First-principles data

Crystal & Symmetry & System & Method & Remark & Result \\
\hline
Nb1 Se1 Ti1 & P4/nmm & atomically thin sheet, layer number N = 1 & r²SCAN+D3(BJ) & - & formation energy -0.79 eV/atom \\
Nb2 Ta9(110) slab & C2/m & t_film = 8.9 Å & PBEsol & - & vacuum work function 4.17 eV \\
Cu2 In1 O4 & I4_1/a & neutral vacant In site (VIn), 28 atoms/cell & PBEsol+DMFT & - & largest lasting magnetic moment of any d shell in the paramagnetic regime 0.114 μB; largest instantaneous d-shell moment m_inst 0.838 μB \\
Al5 As3 In2 P4 & R3m & neutral vacant As site (VAs) (site 3 of 3), 42 atoms/cell & r²SCAN+rVV10 & doubtful & total magnetization of the cell 1 μB \\